First-principles data

formula, system, functional, remark, result
pristine monoclinic ZrO₂(1̄11), "surface Zr atom (bonded to 6 O, and to Cl of the adsorbate; 1.3 Å below the adsorbate-free surface's top heavy atom; one of 4 alike) beside reacted SiCl4 (split into Cl3Si (on O and Zr) and Cl (on Zr)), coverage 0.75 × 10¹⁴ cm⁻²", HSE06 ΔSCF on r2SCAN+rVV10 geometries, "its lab check passed, but had no case like this; other products may be lower; less sure for a transition metal in a compound", E_B(Zr 3d5/2) − E_B(substrate Zr 3d5/2) 0.07 eV
gas-phase dissociative electron attachment e⁻ + HfMeCl2 → HfMeCl + Cl⁻, -, r2SCAN-D4//ωB97X-D3(BJ), not checked against measurements, thermodynamic threshold energy at 0 K 1.92 eV
one added water molecule (whole or as two hydroxyls) in amorphous In-Zn oxide (In:Zn = 1:1), averaged over sites bordering voids, HISS, "a learned potential made the glass; not checked against measurements, and a related check on crystals missed", energy of two hydroxyls relative to the intact molecule -0.74 eV
Mo(110) (clean surface), "reaction MoCl5 → MoCl4* + Cl* at a full inhibitor layer of p-toluidine (bound by toluidine → C7H8N* + ½ H2; 2.0 per nm²), less one molecule per cell,, 1.54 nm² of surface per supercell", rev-vdW-DF2//r2SCAN+rVV10, not checked against measurements; other bonds change too, "final-state energy with products adsorbed, relative to reactants at infinite separation -7.21 eV"